Computed values

When Cu3SrGe4O12 (Im-3) (ε_biax = +2% in the (001) plane) is calculated with PBEsol+DMFT, the largest long-lived d-shell local moment in the paramagnetic state is 0.903 Bohr magnetons and the largest instantaneous d-electron local moment is 0.960 Bohr magnetons. We ran SOGGA on In2B3NSb4 (R3m) and found that its heat of formation is 0.47 eV/atom. We ran PET-OMat-S (machine-learned potential) on Ni4Sr2Si3 (I-4m2) (remark: without LO-TO splitting) and found that its ω_max(Γ) is 374 cm⁻¹. When GaHg2NaSe3S (Cm) (at the lattice parameters of AgHg2GaSe3S) is calculated with GW (G₀W₀@HSE06), the calculated minimum vertical band gap is 1.622 eV. When WReTe4 (P-3m1) is calculated with DFT-LDA, the magnetic moment is 0.00 μB/atom. We ran mBEEF on U2RuGa8 (P4/mmm) (+2.4% uniaxial strain along [001]) (remark: not the ground state; doubtful) and found that its magnetic moment is 0.42 μB/atom. We ran DFT-LDA on ordered Sn0.5Si0.5C6 (R3m) and found that its D(E) averaged from about 0.4 eV below to about 0.4 eV above E_F is 0.101 states/eV per atom. We ran rVV10 on alpha-carbon tetrafluoride and found that its electron band mass is 0.67 m₀. When Ti4Bi2NaTlO12 (Amm2) is calculated with SevenNet-0 (machine-learned potential), the heat of formation is -2.38 eV/atom. We ran r2SCAN+rVV10 on CoMn2S2O4 (Cm) (uniaxially strained by -1.6% along [010]) and found that its mean atomic volume is 12.8 Å³/atom. We ran DFT (PBEsol) on CsAgC2 (P42/mmc) and found that its stiffness matrix element C33 is 13.10 GPa, its stiffness matrix element C44 is 2.07 GPa and its ν (Hill average) is 0.306. When AuNi2InSn4 (P-3m1) (+0.5% biaxial strain in the (11-20) plane) is calculated with r2SCAN meta-GGA, the length of lattice vector a is 4.250 Å, the c-axis lattice parameter is 10.68 Å, the calculated density is 9.026 g/cm3, the mean nearest-neighbor separation is 2.645 Å, the min. In–1NN distance is 2.680 Å and the maximum distance from In to its first-shell neighbors is 2.680 Å. When V2NbGe6 (C222) is calculated with r2SCAN meta-GGA, the length of lattice vector a is 4.872 Å, the length of lattice vector b is 8.380 Å, the c-axis lattice parameter is 6.631 Å, the calculated density is 7.736 g/cm3, the mean nearest-neighbor separation is 2.593 Å and the min. V–1NN distance is 2.585 Å. We ran DFT (PBEsol) on IrLi2AgH6 (P-3m1) (ε_biax = -0.5% in the (0001) plane) and found that its mean atomic volume is 10.2 Å³/atom. When Zn2PbSrO2S2 (P3m1) (uniaxially strained by +2.4% along [11-20]) is calculated with r2SCAN+rVV10, the length of lattice vector a is 3.855 Å, the c-axis lattice parameter is 11.76 Å, the calculated density is 5.634 g/cm3, the mean nearest-neighbor separation is 2.146 Å, the min. O–1NN distance is 1.903 Å and the maximum distance from O to its first-shell neighbors is 1.919 Å. When AuSn2Te3 (Immm) is calculated with DFT-LDA, the D(E) averaged from about 0.2 eV below to about 0.2 eV above E_F is 0.423 states/eV per atom.